Simulation summary

crystal  space group  method  result
LiInBr4  I-4  r²SCAN+rVV10  largest coupling of a longitudinal thickness vibration 2.3 %; largest longitudinal piezoelectric strain coefficient 9.7 pC/N; largest longitudinal piezoelectric stress coefficient 0.15 C/m²; largest transverse coefficient e31,f of a clamped film 0.17 C/m²; largest longitudinal piezoelectric voltage coefficient 208.8 mV m/N; largest harvesting figure e31,f²/ε 0.6 GPa
Li3VS4  I-42m  DFT (r2SCAN)  largest coupling of a longitudinal thickness vibration 1.7 %; largest longitudinal piezoelectric strain coefficient 10.2 pC/N; largest longitudinal piezoelectric stress coefficient 0.26 C/m²; largest transverse coefficient e31,f of a clamped film 0.33 C/m²; largest longitudinal piezoelectric voltage coefficient 126.4 mV m/N; largest harvesting figure e31,f²/ε 1.4 GPa
Na2LiNb3O9  P3c1  DFT (r2SCAN)  largest coupling of a longitudinal thickness vibration 38.7 %; largest longitudinal piezoelectric strain coefficient 80.8 pC/N; largest longitudinal piezoelectric stress coefficient 5.56 C/m²; largest transverse coefficient e31,f of a clamped film 6.26 C/m²; largest longitudinal piezoelectric voltage coefficient 95.9 mV m/N; largest harvesting figure e31,f²/ε 58.6 GPa
epsilon-VO(PO4)  Cc  DFT (r2SCAN)  largest coupling of a longitudinal thickness vibration 19.2 %; largest longitudinal piezoelectric strain coefficient 20.4 pC/N; largest longitudinal piezoelectric stress coefficient 1.10 C/m²; largest transverse coefficient e31,f of a clamped film 0.83 C/m²; largest longitudinal piezoelectric voltage coefficient 195.7 mV m/N; largest harvesting figure e31,f²/ε 6.7 GPa
ordered Rb0.5Li0.5Cl  P3121  DFT (r2SCAN)  largest coupling of a longitudinal thickness vibration 5.2 %; largest longitudinal piezoelectric strain coefficient 24.3 pC/N; largest longitudinal piezoelectric stress coefficient 0.25 C/m²; largest transverse coefficient e31,f of a clamped film 0.40 C/m²; largest longitudinal piezoelectric voltage coefficient 425.0 mV m/N; largest harvesting figure e31,f²/ε 3.3 GPa
KI2O5F  Pc  r²SCAN+rVV10  largest coupling of a longitudinal thickness vibration 30.2 %; largest longitudinal piezoelectric strain coefficient 56.1 pC/N; largest longitudinal piezoelectric stress coefficient 1.92 C/m²; largest transverse coefficient e31,f of a clamped film 0.76 C/m²; largest longitudinal piezoelectric voltage coefficient 394.7 mV m/N; largest harvesting figure e31,f²/ε 2.4 GPa
Ba2CaBr6  P-62m  r²SCAN+rVV10  largest coupling of a longitudinal thickness vibration 4.8 %; largest longitudinal piezoelectric strain coefficient 18.9 pC/N; largest longitudinal piezoelectric stress coefficient 0.53 C/m²; largest longitudinal piezoelectric voltage coefficient 161.9 mV m/N; hydrostatic piezoelectric coefficient 0.0 pC/N; largest piezoelectric shear coefficient 37.9 pC/N
RbSr(CO3)F  P-6m2  DFT (r2SCAN)  largest coupling of a longitudinal thickness vibration 0.1 %; largest longitudinal piezoelectric strain coefficient 1.1 pC/N; largest longitudinal piezoelectric stress coefficient 0.06 C/m²; largest longitudinal piezoelectric voltage coefficient 15.6 mV m/N; hydrostatic piezoelectric coefficient 0.0 pC/N; largest piezoelectric shear coefficient 2.1 pC/N
beta-Na3PS4  -  DFT (r2SCAN)  largest coupling of a longitudinal thickness vibration 32.3 %; largest longitudinal piezoelectric stress coefficient 1.16 C/m²; hydrostatic piezoelectric coefficient 0.0 pC/N; largest coupling of a shear thickness vibration 89.5 %
KPbF3  R3c  DFT (r2SCAN)  largest coupling of a longitudinal thickness vibration 17.5 %; largest longitudinal piezoelectric strain coefficient 55.6 pC/N; largest longitudinal piezoelectric stress coefficient 1.01 C/m²; largest transverse coefficient e31,f of a clamped film 1.13 C/m²; largest longitudinal piezoelectric voltage coefficient 295.4 mV m/N; largest harvesting figure e31,f²/ε 9.9 GPa
Li2ZnCl4  I-42m  r²SCAN+rVV10  largest coupling of a longitudinal thickness vibration 3.9 %; largest longitudinal piezoelectric strain coefficient 10.2 pC/N; largest longitudinal piezoelectric stress coefficient 0.23 C/m²; largest transverse coefficient e31,f of a clamped film 0.23 C/m²; largest longitudinal piezoelectric voltage coefficient 236.0 mV m/N; largest harvesting figure e31,f²/ε 1.2 GPa
Ba2GeBr6  P31m  r²SCAN+rVV10  largest coupling of a longitudinal thickness vibration 2.8 %; largest longitudinal piezoelectric strain coefficient 11.5 pC/N; largest longitudinal piezoelectric stress coefficient 0.37 C/m²; largest longitudinal piezoelectric voltage coefficient 114.0 mV m/N; hydrostatic piezoelectric coefficient 4.6 pC/N; largest piezoelectric shear coefficient 21.6 pC/N
Fe2P-type BaI2  -  DFT (r2SCAN)  largest coupling of a longitudinal thickness vibration 6.8 %; largest longitudinal piezoelectric strain coefficient 34.8 pC/N; largest longitudinal piezoelectric stress coefficient 0.52 C/m²; largest transverse coefficient e31,f of a clamped film 0.83 C/m²; largest longitudinal piezoelectric voltage coefficient 251.3 mV m/N; largest harvesting figure e31,f²/ε 6.3 GPa
HoCuSnCl6  P3  DFT (r2SCAN)  largest coupling of a longitudinal thickness vibration 2.4 %; largest longitudinal piezoelectric stress coefficient 0.26 C/m²; largest transverse coefficient e31,f of a clamped film 0.40 C/m²; largest harvesting figure e31,f²/ε 1.4 GPa; hydrostatic piezoelectric coefficient 6.3 pC/N; least principal strain coefficient in a field along the polar axis 0.6 pC/N
CaAlSiO4(OH)  P212121  DFT (r2SCAN)  largest coupling of a longitudinal thickness vibration 0.1 %; largest longitudinal piezoelectric strain coefficient 0.6 pC/N; largest longitudinal piezoelectric stress coefficient 0.11 C/m²; largest transverse coefficient e31,f of a clamped film 0.22 C/m²; largest longitudinal piezoelectric voltage coefficient 8.3 mV m/N; largest harvesting figure e31,f²/ε 0.6 GPa
K2SiH6  P63mc  DFT (r2SCAN)  largest coupling of a longitudinal thickness vibration 2.5 %; largest longitudinal piezoelectric strain coefficient 7.1 pC/N; largest longitudinal piezoelectric stress coefficient 0.22 C/m²; largest transverse coefficient e31,f of a clamped film 0.05 C/m²; largest longitudinal piezoelectric voltage coefficient 124.0 mV m/N; largest harvesting figure e31,f²/ε 0.0 GPa
Cs6HgSe4  P63mc  r²SCAN+rVV10  largest coupling of a longitudinal thickness vibration 7.9 %; largest longitudinal piezoelectric strain coefficient 44.6 pC/N; largest longitudinal piezoelectric stress coefficient 0.35 C/m²; largest transverse coefficient e31,f of a clamped film 0.40 C/m²; largest longitudinal piezoelectric voltage coefficient 468.6 mV m/N; largest harvesting figure e31,f²/ε 2.0 GPa
CaLaNSe  R3m  DFT (r2SCAN)  largest coupling of a longitudinal thickness vibration 7.9 %; largest longitudinal piezoelectric strain coefficient 27.8 pC/N; largest longitudinal piezoelectric stress coefficient 1.44 C/m²; largest transverse coefficient e31,f of a clamped film 1.51 C/m²; largest longitudinal piezoelectric voltage coefficient 102.4 mV m/N; largest harvesting figure e31,f²/ε 9.6 GPa
Zn2PI  I-42d  r²SCAN+rVV10  largest coupling of a longitudinal thickness vibration 1.2 %; largest longitudinal piezoelectric strain coefficient 6.0 pC/N; largest longitudinal piezoelectric stress coefficient 0.33 C/m²; largest transverse coefficient e31,f of a clamped film 0.29 C/m²; largest longitudinal piezoelectric voltage coefficient 56.3 mV m/N; largest harvesting figure e31,f²/ε 1.0 GPa
K2Dy3O(BO3)3  Cm  DFT (r2SCAN)  largest coupling of a longitudinal thickness vibration 11.0 %; largest longitudinal piezoelectric strain coefficient 23.3 pC/N; largest longitudinal piezoelectric stress coefficient 1.37 C/m²; largest transverse coefficient e31,f of a clamped film 1.52 C/m²; largest longitudinal piezoelectric voltage coefficient 149.0 mV m/N; largest harvesting figure e31,f²/ε 14.2 GPa
KIn(OH)4  C2  DFT (r2SCAN)  largest coupling of a longitudinal thickness vibration 2.4 %; largest longitudinal piezoelectric strain coefficient 7.5 pC/N; largest longitudinal piezoelectric stress coefficient 0.34 C/m²; largest longitudinal piezoelectric voltage coefficient 102.0 mV m/N; hydrostatic piezoelectric coefficient 3.4 pC/N; largest piezoelectric shear coefficient 19.0 pC/N
wurtzite LiF  -  DFT (r2SCAN)  largest coupling of a longitudinal thickness vibration 24.8 %; largest longitudinal piezoelectric strain coefficient 30.9 pC/N; largest longitudinal piezoelectric stress coefficient 0.98 C/m²; largest transverse coefficient e31,f of a clamped film 1.04 C/m²; largest longitudinal piezoelectric voltage coefficient 376.0 mV m/N; largest harvesting figure e31,f²/ε 19.6 GPa
ordered Zr0.5Ti0.5O2  Pnc2  DFT (r2SCAN)  largest coupling of a longitudinal thickness vibration 19.2 %; largest longitudinal piezoelectric strain coefficient 60.8 pC/N; largest longitudinal piezoelectric stress coefficient 3.52 C/m²; largest transverse coefficient e31,f of a clamped film 4.18 C/m²; largest longitudinal piezoelectric voltage coefficient 122.6 mV m/N; largest harvesting figure e31,f²/ε 34.2 GPa
CsIO2F2  Pca21  r²SCAN+rVV10  largest coupling of a longitudinal thickness vibration 15.3 %; largest longitudinal piezoelectric strain coefficient 20.6 pC/N; largest longitudinal piezoelectric stress coefficient 0.58 C/m²; largest transverse coefficient e31,f of a clamped film 0.24 C/m²; largest longitudinal piezoelectric voltage coefficient 351.6 mV m/N; largest harvesting figure e31,f²/ε 1.1 GPa